We ran PET-MAD-S 1.6 (machine-learned potential) on monoclinic PdAu3Sn2 (C2/m) and found that its shear modulus (Hill average) is 16.85 GPa and its Young's modulus (Hill average) is 47.46 GPa.

When monoclinic ordered Hf0.5Zr0.5MoO4 (P2/m) is calculated with r2SCAN meta-GGA, the largest spin moment on one atom is 1.279 μB.

We ran SevenNet-0 (machine-learned potential) on trigonal GaBP2 (P3m1) (biaxial ε_∥ = +2%, (0001) plane) and found that its lowest optical phonon at the zone centre (negative if imaginary) is 135.8 cm⁻¹.

When monoclinic ordered Mg0.5Zn0.5O (C2/m) is calculated with DFT (PBE) (remark: without LO-TO splitting), the highest zone-center phonon frequency is 519 cm⁻¹.

When orthorhombic KTiOSe (Pmm2) is calculated with DFT (PBE), the volume is 24.3 Å³ per atom.

When orthorhombic Ti8CN3 (C222) (biaxial ε_∥ = +1.2%, (001) plane) is calculated with r2SCAN meta-GGA, the longest distance from C to its first shell of neighbours is 2.095 Å and the strain normal to the (001) plane is -0.881 %.

When Ir3Pd (Pm-3m) (on the lattice of Ni3Pd) is calculated with DFT (PBEsol), the mean distance to the nearest neighbour is 2.536 Å and the mean distance from the Ir site to its 12 nearest neighbours is 2.536 Å.

When hexagonal AgMg3 (P63/mmc) (keeping the AgPb3 lattice) is calculated with DFT (PBE) (remark: doubtful), the density of states within about 0.2 eV of the Fermi level is 0.405 states/eV per atom.